amorphous 5:1:3 indium-gallium-zinc oxide, In atom (bonded to 5 O at 2.04 to 2.16 Å), defect-free, quenched sample 2
functional: r²SCAN with semicore states
remark: such values missed their lab check, which had only other elements; a learned potential made the glass
quadrupole coupling C_Q of ¹¹⁵In: 147 MHz

amorphous InGaZnO₄ (6.9 OH/nm²), etch step HF(g) → F (on 1 Ga) + H (on 1 O) (HF splitting its H-F bond, starting over Ga and O), 1.16 nm² cell
functional: transition-state theory on ωB97M-V//r²SCAN+rVV10
remark: not checked against measurements; one patch of a glass that a learned potential made; the surface is metastable, as it has a lower form
log10 of the rate constant of crossing the barrier in s⁻¹ (from the adsorbed state, 25 °C): 7.7
log10 of the rate constant of crossing the barrier in s⁻¹ (from the adsorbed state, 250 °C): 9.8
log10 of the rate constant of crossing the barrier in s⁻¹ (from the adsorbed state, 600 °C): 11.0

α-cristobalite SiO₂(101) with a single-silanol density of 4.9 nm⁻², loss peak (mostly the O-H stretch of weakly hydrogen-bonded OH bonded to Si; the lower in wavenumber of 2 such) in the infrared difference spectrum (after less before, reacting groups only, field normal to the surface, 20 cm-1 line width) of the step O-HfCl3* + NH3 → O-HfCl2(NH2)* + HCl (earlier: HfCl4 binds at O-H and loses Cl as HCl), 1.6 nm² cell
functional: r²SCAN+rVV10
remark: not checked against measurements; the product may have lower forms
infrared intensity lost (per cell, as that of one line of the same height): 110 km/mol

amorphous In-Ga oxide (In:Ga = 3:1), O atom (bonded to 4 In; 3.21 Å from the defect) at interstitial H (charge -1; as a hydroxyl; nearest metals In at 2.5 Å, In at 2.5 Å, In at 2.8 Å, In at 3.0 Å and In at 3.1 Å)
functional: r²SCAN
remark: such values missed their lab check; a learned potential made the glass; it may ionize in a larger cell; metals trap two of the electrons, and in HSE06 such forms are almost never as stable as charge +1; includes a lasting rearrangement of the glass
quadrupole coupling C_Q of ¹⁷O: 2.32 MHz
field-gradient asymmetry η: 0.81

a single Mo adatom on Ru(10-10)
functional: GGA-PBEsol
remark: the same calculation in r2SCAN+rVV10 missed its lab check on barriers
hopping diffusion barrier in the easiest direction: 0.399 eV
hopping diffusion barrier in the second easiest direction: 1.190 eV
barrier for exchange with a surface atom: 1.758 eV

hydroxylated monoclinic HfO2(-111), with 2.3 terminal OH and 2.3 bridging OH per nm², surface Hf atom (bonded to 6 O, and to 2 F of the adsorbate; 2.0 Å below the adsorbate-free surface's top heavy atom) beside the adsorbed product of the step O-MoF5* + H2O → O-MoF4(OH)* + HF (earlier: MoF6 binds at O-H and loses F as HF), coverage 0.76 per nm²
functional: HSE06 ΔSCF on r²SCAN+rVV10 geometries
remark: its lab check passed, but had no case like this; the product may have lower forms; less sure for a transition metal in a compound
core-level Hf 4f7/2 binding-energy shift (relative to the substrate's own line): 0.41 eV

formation of Ge(OH)(SiH₃)₂(OSiH₃) and SiH₄ from H₂O and Ge(SiH₃)₃(OSiH₃) in aqueous solution, undissociated molecules at 1 mol/L in pure water, no explicit solvent
functional: ωB97M-V/C-PCM//B3LYP-D4
remark: checked against only a few measurements
Gibbs energy of reaction at 25 °C: -26.1 kJ/mol

NH₂/NH-bearing a-Si₃N₄ in a rearranged geometry after 2.6 NH₂ → F substitutions per nm², reaction NH2(surface) + 1/2 F2(g) → F(surface) + 1/2 N2(g) + H2(g), 1.16 nm² cell
functional: rev-vdW-DF2//r²SCAN+rVV10
remark: not checked against measurements; its edge-sharing tetrahedra may be unusually reactive; one patch of a glass that a learned potential made
mean reaction energy (from zero up to this coverage): -2.78 eV

the reaction SiClF* → SiCl* + F* on Si/Ti-terminated Ti5Si3(0001)
functional: r²SCAN+rVV10//rev-vdW-DF2
remark: not checked against measurements; run without spin, with rev-vdW-DF2's change with spin added; the program warned about an electronic state
reaction energy (each species adsorbed separately): -0.66 eV

Ti2AlC (P63/mmc), O trapped at a vacancy of C, O next to 6 Ti, including the vacancy's formation, O taken from H2O with release of H2, removed C referred to the pure element
functional: PBEsol on rescaled r²SCAN geometries
remark: not checked against measurements
solution energy (without zero-point energy): -1.13 eV
solution energy (with zero-point energy from r2SCAN): -1.35 eV

Co substituting on the Al site at the (211) twin interface in the θ phase CuAl₂, substituting for Al 0.8 Å from the boundary plane, one solute atom per 0.74 nm²
functional: r²SCAN
remark: not checked against measurements; the solute relaxes over 1 Å off that site
segregation energy from a substitutional site in bulk CuAl2 (negative if bound): -0.68 eV

beta-Ga₂O₃ (C2/m, monoclinic), Co incorporated on the Ga sublattice, in its lowest form at each charge
functional: HSE
remark: the spin is unsure; not checked against measurements
relaxation volume (charge 0): -4.2 Å³
slope of the formation energy with tensile biaxial strain in the (001) plane (charge 0): 71 meV/%
slope of the formation energy with tensile strain under uniaxial stress along [100] (charge 0): 17 meV/%